formula & space group & functional & remark & result \\
\hline
C1 Nb1 Si1 & P4/nmm & SevenNet-0 (machine-learned potential) & - & elastic stiffness constant C$_{11}$ 365.8 GPa; elastic stiffness constant C$_{12}$ 223.8 GPa; elastic stiffness constant C$_{13}$ 128.6 GPa; elastic stiffness constant C$_{33}$ 442.4 GPa; elastic stiffness constant C$_{44}$ -2.32 GPa \\
Au1 Cu1 Sc2 & P4/mmm & PBEsol & doubtful: the cell and its end members may not have kept one structure & E$_{mix}$ (ref. ScAu and ScCu, both Pm$\bar{3}$m) 2.343 meV per atom \\